Simulation summary

formula, symmetry, system, functional, result
2H-AlN, -, "Ir_Al, charge +1, spin 1/2, about C1 symmetry, nucleus: Al with 4 N at 1.88 to 1.92 Å, 3.23 Å from the atom with the most spin", HSE06, ²⁷Al quadrupolar coupling constant -2.24 MHz; EFG asymmetry parameter η 0.68; local spin population from Voronoi analysis 0.004 electrons; site-projected net spin of s character (PAW sphere) 0.001 electrons; l = 1 component of the spin population in the atom's PAW sphere 0.002 electrons; d-orbital spin population in the atom's PAW sphere 0.001 electrons
alpha-Al2O3, R-3c, "interstitial Mo, charge +1, spin 1/2, about Ci symmetry, nucleus: Al with 6 O at 1.80 to 2.17 Å and 1 Mo at 2.26 Å, 2.26 Å from the atom with the most spin, mean of 2 alike", DD-PBE0 on HSE06 geometries, ²⁷Al quadrupolar coupling constant -10.4 MHz; local spin population from Voronoi analysis 0.003 electrons